Compound & Case & Method & Restoring force on Ti at 79.63 fs [eV/Å] & Restoring force on Ti at 99.28 fs [eV/Å] & Restoring force on Ti at 121.73 fs [eV/Å] \\
\hline
TiN(100) with 2 O substituted for each N at 5.6 per nm², from the bare surface & recoil ejection of Ti from the surface, kick along the outward normal to the Ti atom, which has 1 Ti-N and 4 Ti-O bonds to the surface and is outermost, 0.71 nm² cell at 0 K, one trajectory after a recoil of 14.67 eV & r²SCAN molecular dynamics & 0.88 & 0.48 & 0.36 \\